Q: What does PET-MAD-S 1.6 (machine-learned potential) give for CaCuZn2Se4 (I-42m) (+1.2% uniaxial strain along [110])?
A: The average volume per atom is 25.0 Å³/atom.

Q: What does r²SCAN give for NaKMg2BiSb (Aem2)?
A: The average volume per atom is 30.7 Å³/atom.

Q: What does GGA-PBEsol give for AsSb (C2/m, monoclinic)?
A: The electronic DOS in a window of about ±0.2 eV centered on the Fermi energy is 0.081 states/eV per atom, the G_VRH is 32.06 GPa, the Hill Young's modulus E_H is 78.89 GPa, the ν_H is 0.230, the longitudinal sound velocity v_l (polycrystalline) is 3.761 km/s and the aggregate shear-wave velocity V_S is 2.227 km/s.

Task: estimate the rev-vdW-DF2 result for C3BrN (P2_1/m, monoclinic) (at 3 GPa).
Answer: computed direct gap E_g,dir 2.945 eV

Task: estimate the PET-OMat-S (machine-learned potential) result for PbPt6Ta (Cmmm, orthorhombic) (P4/mmm ordered phase).
Answer: average volume per atom 16.9 Å³/atom

Task: estimate the HISS result for Sr5Ag (P4/mmm) (+2% biaxial strain in the (100) plane).
Answer: average volume per atom 50.1 Å³/atom

Task: estimate the r²SCAN result for Ag2SrTe2 (C2/c, monoclinic).
Answer: hole effective mass (harmonic mean over directions) 0.463 m_0

Task: estimate the LDA result for TlCs2Cl5 (I4mm, tetragonal) (+1.5% uniaxial deformation along [110], cell otherwise fixed).
Answer: computed E_gap 1.76 eV

Task: estimate the LDA result for Hf2MoSe3Te3 (P3m1).
Answer: computed E_gap 0.00 eV

Task: estimate the r²SCAN result for GeSi2 (P-3m1).
Answer: computed E_gap 0.36 eV

Task: estimate the HSE result for W2ZrTaC4 (P2/m, monoclinic).
Answer: computed E_gap 0.00 eV

Q: What does AM05 give for BaKSb (P-62m, hexagonal) (remark: without LO-TO splitting)?
A: The highest Γ-point phonon frequency is 155 cm⁻¹.